Computed values

Crystal, Symmetry, System, Functional, Remark, Energy of substitution [eV]
orthorhombic NaHF₂ (sodium hydrogen fluoride), Pnnm, "point defect Cd_Na, 1 in 8", AM05, doubtful: it includes the strain energy of another functional's geometry, 3.99